Calculated properties

## rhombohedral Zr3Li2N4 (space group R-3m, no. 166)
PBEsol results
ωln: 29.2 meV
defect-free London length λL: 62 nm
superconducting coherence length in the clean limit: 34 nm
spread of SC gap Δ(k) over the FS: 45 %
λ × mean-squared phonon energy: 1196 meV²

## Nb2GaN (space group P63/mmc), spin-orbit: if heavy
r²SCAN results
ωln: 23.0 meV
clean-limit London penetration depth (r2SCAN, with any spin-orbit correction): 76 nm
ξ_clean (r²SCAN, incl. spin-orbit coupling correction, if any): 895 nm
electron–phonon coupling constant times mean square phonon energy (r2SCAN, including any spin–orbit correction): 394 meV²

## trigonal Nb2TiS6 (space group P-3m1, no. 164)
PBEsol results
ωln: 19.8 meV
defect-free London length λL: 96 nm
superconducting coherence length in the clean limit: 14 nm
spread of SC gap Δ(k) over the FS: 91 %
λ × mean-squared phonon energy: 616 meV²

## LiAl7 (space group Fm-3m), spin-orbit: if heavy
r²SCAN results
ωln: 27.0 meV
clean-limit London penetration depth (r2SCAN, with any spin-orbit correction): 26 nm
ξ_clean (r²SCAN, incl. spin-orbit coupling correction, if any): 2251 nm
electron–phonon coupling constant times mean square phonon energy (r2SCAN, including any spin–orbit correction): 371 meV²

## monoclinic Ti3ZrN3 (space group Cm, no. 8)
PBEsol results
ωln: 35.7 meV
defect-free London length λL: 61 nm
superconducting coherence length in the clean limit: 741 nm
λ × mean-squared phonon energy: 789 meV²

## NaLi2C12 (space group P6/mmm), spin-orbit: if heavy
r²SCAN results
ωln: 102.9 meV
clean-limit London penetration depth (r2SCAN, with any spin-orbit correction): 37 nm
ξ_clean (r²SCAN, incl. spin-orbit coupling correction, if any): 1166 nm
relative spread of the superconducting gap over the Fermi surface (r2SCAN, with any SOC correction): 12 %
electron–phonon coupling constant times mean square phonon energy (r2SCAN, including any spin–orbit correction): 6736 meV²

## hexagonal InTi2O (space group P63/mmc, no. 194)
PBEsol results
ωln: 22.0 meV
defect-free London length λL: 74 nm
superconducting coherence length in the clean limit: 12 nm
spread of SC gap Δ(k) over the FS: 43 %
λ × mean-squared phonon energy: 895 meV²

## tetragonal Ta4N5 (space group I4/m, no. 87)
PBEsol results
ωln: 20.0 meV
defect-free London length λL: 47 nm
superconducting coherence length in the clean limit: 139 nm
spread of SC gap Δ(k) over the FS: 47 %
λ × mean-squared phonon energy: 783 meV²

## orthorhombic Pd2Li2H3 (space group Cmmm, no. 65)
PBEsol results
ωln: 45.1 meV
defect-free London length λL: 42 nm
superconducting coherence length in the clean limit: 535 nm
spread of SC gap Δ(k) over the FS: 151 %
λ × mean-squared phonon energy: 2373 meV²

## cubic Ga3Er (space group Pm-3m, no. 221)
PBEsol results
ωln: 12.8 meV
defect-free London length λL: 34 nm
superconducting coherence length in the clean limit: 433 nm
spread of SC gap Δ(k) over the FS: 26 %
λ × mean-squared phonon energy: 126 meV²

## rhombohedral BeCo3Si4 (space group R-3m, no. 166)
r²SCAN results
ωln: 27.3 meV
clean-limit London penetration depth (r2SCAN): 48 nm
ξ_clean (r²SCAN): 2097 nm
λep⟨(ħω)²⟩ with the r²SCAN functional: 400 meV²

## rhombohedral Be6Cu7 (space group R-3m, no. 166), spin-orbit: if heavy
r²SCAN results
ωln: 27.9 meV
clean-limit London penetration depth (r2SCAN, with any spin-orbit correction): 48 nm
ξ_clean (r²SCAN, incl. spin-orbit coupling correction, if any): 1085 nm
electron–phonon coupling constant times mean square phonon energy (r2SCAN, including any spin–orbit correction): 665 meV²

## rhombohedral Zr2H3S2 (space group R3m, no. 160), spin-orbit: if heavy
r²SCAN results
ωln: 23.4 meV
clean-limit London penetration depth (r2SCAN, with any spin-orbit correction): 104 nm
ξ_clean (r²SCAN, incl. spin-orbit coupling correction, if any): 5 nm
relative spread of the superconducting gap over the Fermi surface (r2SCAN, with any SOC correction): 52 %
electron–phonon coupling constant times mean square phonon energy (r2SCAN, including any spin–orbit correction): 2195 meV²

## hexagonal Pb2Hg2ThRa (space group P-6m2, no. 187)
PBEsol results
ωln: 6.9 meV
λ × mean-squared phonon energy: 7 meV²

## L12 TiAl3 (space group Pm-3m), spin-orbit: if heavy
r²SCAN results
ωln: 28.7 meV
electron–phonon coupling constant times mean square phonon energy (r2SCAN, including any spin–orbit correction): 323 meV²

## trigonal V2TiC3 (space group P-3m1, no. 164), spin-orbit: if heavy
r²SCAN results
ωln: 32.1 meV
clean-limit London penetration depth (r2SCAN, with any spin-orbit correction): 63 nm
ξ_clean (r²SCAN, incl. spin-orbit coupling correction, if any): 21 nm
relative spread of the superconducting gap over the Fermi surface (r2SCAN, with any SOC correction): 39 %
electron–phonon coupling constant times mean square phonon energy (r2SCAN, including any spin–orbit correction): 1430 meV²